Calculations on the reaction Hf(MeCp)2Me(OMe) → Hf(MeCp)2(OMe)* + Me* (Hf(MeCp)2Me(OMe) = methoxo(methyl)bis(methylcyclopentadienyl)hafnium) on a-HfO₂ (F coverage: 6.7 nm⁻²) (1.19 nm² cell, gas at 10 Pa) with transition-state theory on ωB97M-V//r²SCAN+rVV10 (remark: r2SCAN+rVV10 missed its lab check on sticking probabilities; a lower path may exist; crowded by its periodic images; one patch of a glass that a learned potential made; the slab has a lower form) yield a log10 of the rate constant of the reaction from the adsorbed state in s⁻¹ (250 °C) of 3.4.
Calculations on the reaction [C6H13S]* + Hf(NMe2)4 → NMe2* + [C6H13S]Hf(NMe2)3 (Hf(NMe2)4 = tetrakis(dimethylamido)hafnium) at a full inhibitor layer of hexanethiol (bound by HexSH → C6H13S* + ½ H2; 6.1 per nm²) on clean W(110) surface (1.48 nm² cell, gas at 10 Pa) with transition-state theory on r²SCAN+rVV10 (remark: not checked against measurements; from a constrained structure, not a true saddle; with estimated vibrations) yield a log10 of the rate constant of the reaction from the adsorbed state in s⁻¹ (250 °C) of -99.9.
Calculations on the reaction O-[C3H9Si]* + Hf(NMe2)4 → O-Hf(NMe2)3* + [C3H9Si]NMe2 (Hf(NMe2)4 = tetrakis(dimethylamido)hafnium) at a full inhibitor layer of (dimethylamino)trimethylsilane (bound by SiMe3(NMe2) + H* → SiC3H9* + C2H7N; 2.5 per nm²) on amorphous Si₂N₂O (1.7 NH₂/nm², 3.4 OH/nm², 3.4 NH/nm²) (1.18 nm² cell, gas at 10 Pa) with transition-state theory on HSE06-D3(BJ)//r²SCAN+rVV10 (remark: not checked against measurements; an unconfirmed saddle; its edge-sharing tetrahedra may be unusually reactive; one patch of a glass that a learned potential made; the slab has a lower form; with estimated vibrations) yield a log10 of the rate constant of the reaction from the adsorbed state in s⁻¹ (250 °C) of -21.2.
Calculations on the reaction [C5H14NSi]* + Si(OH)(OtBu)3 → OH* + [C5H14NSi]Si(OtBu)3* (Si(OH)(OtBu)3 = tris(tert-butoxy)(hydroxy)silane) at a full inhibitor layer of (dimethylamino)trimethylsilane (bound by SiMe3(NMe2) → SiC5H14N* + ½ H2; 2.0 per nm²) on clean Mo(110) surface (1.54 nm² cell, gas at 10 Pa) with transition-state theory on rev-vdW-DF2//r²SCAN+rVV10 (remark: not checked against measurements; from a constrained structure, not a true saddle; with estimated vibrations) yield a log10 of the rate constant of the reaction from the adsorbed state in s⁻¹ (250 °C) of -23.9.
With transition-state theory on rev-vdW-DF2//r²SCAN+rVV10, we obtain for the reaction AlH3(NMe3) → AlH2(NMe3)* + H* (AlH3(NMe3) = trihydrido(trimethylamine)aluminium) at a full inhibitor layer of butanethiol (bound by BuSH → C4H9S* + ½ H2; 6.1 per nm²) on clean Cu(111) surface (1.48 nm² cell, gas at 10 Pa) (remark: not checked against measurements; a surface atom is drawn up, over an unknown barrier; from a constrained structure, not a true saddle; with estimated vibrations) a log10 of the rate constant of the reaction from the adsorbed state in s⁻¹ (250 °C) of -19.4.
With transition-state theory on r²SCAN+rVV10, we obtain for the reaction [C6H6N]* + W(CO)6 → [C6H6N]W(CO)5* + CO at a full inhibitor layer of aniline (bound by aniline → C6H6N* + ½ H2; 4.5 per nm²) on bare TiN(100) slab (1.78 nm² cell, gas at 10 Pa) (remark: not checked against measurements; from a constrained structure, not a true saddle; its electronic state is in doubt; with estimated vibrations) a log10 of the rate constant of the reaction from the adsorbed state in s⁻¹ (250 °C) of -40.6.
With transition-state theory on HSE06-D3(BJ)//r²SCAN+rVV10, we obtain for the reaction Ru(tmm)(CO)3 → Ru(tmm)(CO)2* + CO (Ru(tmm)(CO)3 = tricarbonyl(trimethylenemethane)ruthenium) at a full inhibitor layer of (dimethylamino)trimethylsilane (bound by SiMe3(NMe2) + H* → SiC3H9* + C2H7N; 2.5 per nm²), less one molecule per cell, on (101) face of α-cristobalite (SiO₂) bearing 4.9 single silanol groups per square nanometer (1.63 nm² cell, gas at 10 Pa) (remark: not checked against measurements; with estimated vibrations) a log10 of the rate constant of the reaction from the adsorbed state in s⁻¹ (250 °C) of -4.7.
Calculations on the reaction MoCl5 → MoCl4* + Cl* at a full inhibitor layer of FC6H4NH2 (bound by FC6H4NH2 + OH* → C6H5NF* + H2O; 3.6 per nm²) on amorphous Al₂O₃ with 7.2×10¹⁴ OH/cm² (1.11 nm² cell, gas at 10 Pa) with transition-state theory on HSE06-D3(BJ)//r²SCAN+rVV10 (remark: not checked against measurements; an unconfirmed saddle; one patch of a glass that a learned potential made; the adsorbed precursor is ionized, so this holds only at about one per cell; the slab has a lower form; with estimated vibrations) yield a log10 of the rate constant of the reaction from the adsorbed state in s⁻¹ (400 °C) of 0.8.